- TaMo₄CN₄ (P3m1, #156), neutral vacancy on the Mo sublattice (site 4 of 4), 40-atom cell, from the pure elements: WC (remark: doubtful: it includes the strain energy of another functional's geometry) defect formation enthalpy ΔHf 3.68 eV
- Co₈Si(110) (I4/mmm, #139), 20.8 Å film: r2SCAN+rVV10 DOS within ~0.2 eV of EF 0.661 states/eV per atom, spin polarisation near the Fermi level -53.94 %, highest spin moment of any atom 1.933 μ_B
- Fe₂Ga₂S₅ (P6₃/mmc, #194): HLE17 (remark: not the ground state) DOS within ~0.4 eV of EF 0.558 states/eV per atom, spin polarisation near the Fermi level -96.90 %, highest spin moment of any atom 3.485 μ_B
- LiO (Pnma), (010) surface, 9.8 Å film: DFT-r2SCAN surface energy 0.76 J/m2
- Ti₄InGeC₂ (P-6m2, #187), neutral vacancy on the Ti sublattice (site 1 of 2), 32-atom cell: r2SCAN+rVV10 (remark: doubtful: the average over energy may be far from the value at the Fermi level itself, and can even change the other way) DOS within ~0.4 eV of EF 0.389 states/eV per atom
- SrPdSi(001) (P2₁3, #198), 6.5 Å film: vdW-DF (remark: doubtful: it includes the strain energy of another functional's geometry) surface energy 1.02 J/m2
- Cd₃Zn₃S₄Te₂ (P3m1, #156), neutral Te-on-S antisite (site 2 of 4), 36-atom cell, from the pure elements: DFT-HSE06 defect formation enthalpy ΔHf 0.79 eV
- indium vanadate-V, Ge-on-In substitution, 1 in 4: r2SCAN+D3(BJ) cell spin magnetic moment 1 μ_B, highest spin moment of any atom 0.765 μ_B
- Ga₅N₃P₂ (R3m, #160), Eu-on-Ga substitution (site 3 of 5), 1 in 15: DFT-PBEsol (remark: doubtful: the cell's symmetry or starting geometry may have kept it from a lower structure) cell length a 3.387 Å, lattice constant c 44.57 Å, average distance from the dopant site to its nearest neighbor 2.246 Å, volume change per atom 1.265 %
- PtPd2Ge4 (R-3m): rev-vdW-DF2 DOS within ~0.4 eV of EF 0.358 states/eV per atom
- Ta4AlC3 (P63/mmc): MVS DOS within ~0.4 eV of EF 0.307 states/eV per atom
- brownmillerite dicalcium aluminate, Ag-on-Ca substitution, 1 in 8: SevenNet-0 (machine-learned potential) substitution energy 6.28 eV
- Y₂Sc₃InN₆ (C2, #5), neutral vacancy on the Sc sublattice (site 3 of 3), 36-atom cell, from the pure elements: DFT-PBEsol defect formation enthalpy ΔHf 9.16 eV
- NbW₄Mo₅(110) (P4/mmm, #123), 8.9 Å film: DFT-HSE06 theoretical band gap 0.00 eV
- SiSn (Fmmm), (001) surface, 5.5 Å film, hydrogen-capped: DFT-r2SCAN ionization energy 5.02 eV
- SrLaTi₂O₆ (I-42m, #121), neutral vacancy on the O sublattice (4-fold site), 40-atom cell, from the pure elements: DFT-HSE06 (remark: doubtful: it includes the strain energy of another functional's geometry) defect formation enthalpy ΔHf 6.20 eV
- Ti₇Rh(100) (Immm, #71), 6.1 Å film: vdW-DF3-opt2 (remark: doubtful: it includes the strain energy of another functional's geometry) surface energy 2.19 J/m2
- In5Ga2P4As3 (Cm), Si substituting for P (site 3 of 4), 1 in 12: SevenNet-l3i5 (machine-learned potential) substitution energy 1.16 eV
- CaAu₁₀Ag₂ (P-1, #2), Li-on-Ag substitution, 1 in 4: r2SCAN+SOC (remark: doubtful: it includes the strain energy of another functional's geometry) substitution energy -1.14 eV
- C11b Ti₂Pd, Be-on-Pd substitution, 1 in 9: DFT-HSE06 (remark: doubtful: it includes the strain energy of another functional's geometry) substitution energy 1.62 eV
- BaSr₂Mn₂Si₄O₁₄ (C2, #5): DFT-r2SCAN ΔEf -3.03 eV/atom
- PdAu₂Sn₂Sb₂(110) (C2/m, #12), 11.9 Å film: MVS theoretical band gap 0.00 eV
- WMoSTe₃ (Pm, #6): r2SCAN+D3(BJ) DOS within ~0.4 eV of EF 0.281 states/eV per atom
- Ba₂PtPdGa₆(11-20) (R-3m, #166), 9.8 Å film: WC (remark: doubtful: it includes the strain energy of another functional's geometry) surface energy 0.90 J/m2